compound  space group  case  functional  remark  result
amorphous form of InGaZnO4  -  O atom (of a hydroxyl; neighbours Ga at 1.88 Å (which has 4 O), Zn at 2.10 Å (5 O), Zn at 2.23 Å (5 O); H at 0.973 Å; 0.97 Å from the defect) at interstitial H (charge +1; as a hydroxyl; nearest metals Ga at 2.4 Å, Zn at 2.5 Å, Zn at 2.7 Å, Zn at 2.8 Å and Ga at 2.9 Å)  HSE06 ΔSCF on r2SCAN geometries  a learned potential made the glass; includes a lasting rearrangement of the glass; without the cell's charged background, about 0.2 eV higher per unit of positive charge  XPS chemical shift ΔE_b of the O 1s level relative to its mean in the defect-free film 1.81 eV
α-cristobalite SiO2(101) with 4.9 single silanols per nm²  -  C atom (in CH3Cl3Ta; bonded to 3 H and Ta) of the adsorbed product of the step O-TaCl4* + AlMe3 → O-TaMeCl3* + AlMe2Cl (earlier: TaCl5 binds at O-H and loses Cl as HCl), coverage 0.61 per nm²  r2SCAN on r2SCAN+rVV10 geometries  the product may have lower forms  ground-state Bader charge of C -0.48 e; QTAIM charge of C in the presence of the core hole, including the hole's charge -1.26 e; number of electrons gained by the adsorbate on core-hole formation from Bader analysis, which overestimates the charge transfer 0.16
monoclinic HfO2  P21/c  mercury at the hafnium position (Hg_{Hf}), spin state with total moment 1 μB for defect charge -3 and 0 μB for defect charge -4, metastable form of the defect at charge -4  HISS  one charge is never the lowest (negative U); one vibration describes it poorly; the host also self-traps holes; such barriers missed their lab check, and real ones can be far lower  Marcus-theory energy barrier to hole capture, initial charge -4 2.01 eV
O-deficient site (V_O) with added N close to the a-Al2O3/a-InGaZn4O7 interface  -  distance from interface 2 into the amorphous Al2O3: 0.4 Å  hybrid DFT (HSE06)  one site in one model; shallow levels aren't counted  lowest-formation-energy charge state with the Fermi level at the valence band edge of amorphous InGaZn4O7 1 e; stable charge state at the CBM of amorphous InGaZn4O7 -1 e